Simulation summary

Calculations on ZrSnO3 (space group R-3) with GLLB-SC yield a theoretical offset of the lowest direct bandgap above the fundamental bandgap with the GLLB-SC functional of 0.83 eV.
With GLLB-SC, we obtain for Sr3OTe2 (space group C2/c) a theoretical offset of the lowest direct bandgap above the fundamental bandgap with the GLLB-SC functional of 0.00 eV.
With GLLB-SC, we obtain for Ga2TeS2 (space group I41md) a theoretical offset of the lowest direct bandgap above the fundamental bandgap with the GLLB-SC functional of 0.07 eV.
Calculations on RuMo2Se4 (space group P-1) with GLLB-SC yield a theoretical offset of the lowest direct bandgap above the fundamental bandgap with the GLLB-SC functional of 0.00 eV.
Calculations on Na2PdO2 (space group Immm) with GLLB-SC yield a theoretical offset of the lowest direct bandgap above the fundamental bandgap with the GLLB-SC functional of 0.44 eV.
With GLLB-SC, we obtain for Sr3Si2As4 (space group C2/c) a theoretical offset of the lowest direct bandgap above the fundamental bandgap with the GLLB-SC functional of 0.00 eV.
With GLLB-SC, we obtain for In2Se3 (space group P-3m1) a theoretical offset of the lowest direct bandgap above the fundamental bandgap with the GLLB-SC functional of 0.49 eV.
Calculations on HfSnO4 (space group Cmmm) with GLLB-SC yield a theoretical offset of the lowest direct bandgap above the fundamental bandgap with the GLLB-SC functional of 0.00 eV.
Calculations on Sr3TeO6 (space group P21/c) with GLLB-SC yield a theoretical offset of the lowest direct bandgap above the fundamental bandgap with the GLLB-SC functional of 0.15 eV.
Calculations on Ga2GeO5 (space group Pnnm) with GLLB-SC yield a theoretical offset of the lowest direct bandgap above the fundamental bandgap with the GLLB-SC functional of 0.00 eV.
Calculations on SbB3O6 (space group C2) with GLLB-SC yield a theoretical offset of the lowest direct bandgap above the fundamental bandgap with the GLLB-SC functional of 0.45 eV.
With GLLB-SC, we obtain for ordered CuGaSe1.5S0.5 (space group C2) a theoretical offset of the lowest direct bandgap above the fundamental bandgap with the GLLB-SC functional of 0.00 eV.